Calculated properties

| compound | symmetry | theory | result |
|---|---|---|---|
| Ni₄Rh₃Zn | I4/mmm | r2SCAN | maximum ρλ over the transport axes 14.4 ×10⁻¹⁶ Ω m²; transport spin polarization 8 % |
| YMg₄Au₂ | P4₂/mnm | r2SCAN | maximum ρλ over the transport axes 17.4 ×10⁻¹⁶ Ω m² |